Compound  Symmetry  System  experiment  Method  Remark  Result
Mg3ZnS4  R-3m  -  -  GGA-PBEsol  -  calculated E$_{gap}$ 1.7 eV
rhombohedral CoPdNi$_{2}$  #160  -1.2% biaxial strain in the (0001) plane  -  r²SCAN  -  strain component in the direction normal to (0001) 0.876 %
tetragonal MgCdSSe  #123  -  -  HSE06  -  calculated E$_{gap}$ 0.5 eV
tetragonal MgPd$_{2}$Al  #123  -  -  r²SCAN  -  average DOS within approximately ±0.4 eV of the Fermi level 0.347 states/eV per atom; maximum zone-centre phonon frequency ω$_{max}$ of the modelled cell 309.1 cm-1
cubic V$_{3}$Cr  #225  -  -  HSE06  -  average DOS within approximately ±0.2 eV of the Fermi level 1.025 states/eV per atom; average v$_{F}$ 5.525 10⁵ m/s
monoclinic CsGaTe$_{2}$  #15  -  -  DD-r2SCANH  -  calculated E$_{gap}$ 2.8 eV
rhombohedral CaMgTe$_{2}$  #166  -  -  r²SCAN  -  V/N 29 A^3/atom
rhombohedral Ga$_{4}$AlBN$_{6}$  #146  +2% uniaxial strain along [0001]  -  GGA-PBEsol  -  calculated E$_{gap}$ 2.5 eV
tetragonal YCo$_{2}$P$_{2}$  #139  -1.6% biaxial strain in the (100) plane  -  r²SCAN  -  magnetization M 0.3 μB/atom
tetragonal VNO$_{5}$  #129  -  -  MN12-SX  -  calculated lowest direct band-gap energy E$_{dir}$ 3.574 eV
hexagonal silicon(IV) oxide  #182  -  SiO2 (α-quartz, P3121): formation enthalpy -911 kJ/mol, or -3.15 eV/atom (298 K)  r²SCAN  -  formation enthalpy -3.0 eV/atom
rhombohedral GaAl$_{3}$AsSb$_{3}$  #160  +1.5% uniaxial strain along [1-100]  -  r²SCAN  without LO-TO splitting  highest optical phonon frequency at Γ 355 cm-1
rhombohedral BaGa$_{2}$H$_{6}$  #160  -  -  r2SCAN+rVV10  -  V/N 16 A^3/atom
rhombohedral NiMoF$_{6}$  #148  -  -  r2SCAN+rVV10  -  largest atomic spin magnetic moment 1.727 μB
tetragonal Cs$_{4}$RbCuO$_{2}$Te  #123  -  -  GGA-PBEsol  -  B$_{0}$ 20 GPa
AlCu3  R-3m  -  -  MACE-MPA-0 (machine-learned potential)  -  V/N 12 A^3/atom